Simulation summary

formula & symmetry & functional & remark & mixing energy relative to K$_2$CdThTe$_4$ and K$_2$CdThS$_4$ in the P2/m structure [meV per atom] \\
\hline
K$_2$CdThTe$_3$S & Pm, monoclinic & r²SCAN & doubtful: the cell and its end members may not have kept one structure & 9.490 \\